We ran SCAN on TiHfCN (P3m1) (1:1 superlattice) and found that its DOS near E<sub>F</sub> (about ±0.4 eV) is 0.333 states/eV per atom.
When a sheet of In<sub>2</sub>TeSe (two stacked monolayers, same orientation, selenium over hollow sites) is calculated with PBE+D3(BJ), the a-axis length is 4.163 Å, the average nearest-neighbor distance ⟨d<sub>NN</sub>⟩ is 2.747 Å, the thickness t measured between outermost atomic centres is 13.99 Å and the center-to-center interlayer distance is 8.518 Å.
We ran PET-OMat-S (machine-learned potential) on La2PbSn5 (Pmmm) and found that its G<sub>VRH</sub> is 27.12 GPa, its Young's modulus (Voigt–Reuss–Hill average) is 69.25 GPa, its maximum phonon frequency at Γ (simulation cell) is 131.7 cm⁻¹, its ν (Hill average) is 0.277, its polycrystalline longitudinal sound velocity is 3.339 km s⁻¹ and its transverse wave speed c<sub>T</sub> in a polycrystalline solid is 1.856 km s⁻¹.
When Cd2ZnHgS2Se2 (R3m) (1 + 1 superlattice) is calculated with PET-OMAD-S (machine-learned potential), the ΔE<sub>f</sub> is -0.52 eV atom⁻¹.
We ran PBE+D3 on In<sub>3</sub>PAs<sub>2</sub> (Imm2) (remark: doubtful) and found that its G<sub>VRH</sub> is 26.05 GPa, its Young's modulus (Voigt–Reuss–Hill average) is 67.44 GPa, its ν (Hill average) is 0.295, its empirical Vickers hardness estimate is 3.933 GPa, its polycrystalline longitudinal sound velocity is 4.162 km s⁻¹ and its transverse wave speed c<sub>T</sub> in a polycrystalline solid is 2.246 km s⁻¹.
When GaAlSb2 (P-4m2) is calculated with GGA-PBE, the m<sub>h</sub>* (harmonic average over directions) is 0.067 mₑ.
When Pb<sub>2</sub>SSe (P3m1) is calculated with GGA-PBEsol, the atomic volume is 27.5 Å³ per atom.
We ran r2SCAN meta-GGA on a sheet of ZrSeTe (bilayer, 180° twist, Te above a hollow site) (remark: doubtful: the smearing may have much effect on the result) and found that its ionization potential (IP) is 5.64 eV.